| Crystal | Space group | Functional | Remark | Result |
|---|---|---|---|---|
| tetragonal zirconium nickel silicide ZrNiSi | P4/nmm, tetragonal | DFT (PBEsol) | - | atomic volume 14.8 A^3/atom |
| monoclinic iron gold antimonide FeAuSb<sub>4</sub> | P2<sub>1</sub>/c, monoclinic | r2SCAN meta-GGA | doubtful: it includes the strain energy of another functional's geometry | formation energy from the elements 0.06 eV per atom |